When a P(Al) center in alpha-Al2O3 (R-3c) (most stable configuration of each charge state) is calculated with DD-r²SCAN (remark: the supercell may bias an open shell's anisotropy; not checked against measurements), the slope of the formation energy with tensile biaxial strain in the (001) plane (charge -1, Fermi level at the valence band top) is -400 meV/% and the slope of the formation energy with tensile strain under uniaxial stress along [100] (charge -1, Fermi level at the valence band top) is -141 meV/%.
When a nearest-neighbor N(O)–V(O) pair in baddeleyite-type HfO2 (most stable configuration of each charge state) is calculated with DD-r²SCAN (remark: the supercell may bias an open shell's anisotropy; not checked against measurements), the slope of the formation energy with tensile biaxial strain in the (001) plane (charge 0) is 10 meV/% and the slope of the formation energy with tensile strain under uniaxial stress along [100] (charge 0) is -12 meV/%.
When Te on O's site in alpha-quartz SiO2 (P3221) (in its lowest form at each charge) is calculated with DD-r²SCAN (remark: the supercell may bias an open shell's anisotropy; not checked against measurements), the slope of the formation energy with tensile biaxial strain in the (001) plane (charge +1, Fermi level at the valence band top) is -160 meV/%, the slope of the formation energy with tensile strain under uniaxial stress along [100] (charge +1, Fermi level at the valence band top, minimum over orientations) is -123 meV/% and the slope of the formation energy with tensile strain under uniaxial stress along [100] (charge +1, Fermi level at the valence band top, maximum over orientations) is -37 meV/%.
We ran r²SCAN on a Pd(Si) center in β-Si3N4 (P63/m) (most stable configuration of each charge state) (remark: the supercell may bias an open shell's anisotropy; not checked against measurements) and found that its slope of the formation energy with tensile biaxial strain in the (001) plane (charge -2, Fermi level at the valence band top) is -250 meV/%, its slope of the formation energy with tensile strain under uniaxial stress along [100] (charge -2, Fermi level at the valence band top, minimum over orientations) is -116 meV/% and its slope of the formation energy with tensile strain under uniaxial stress along [100] (charge -2, Fermi level at the valence band top, maximum over orientations) is -10 meV/%.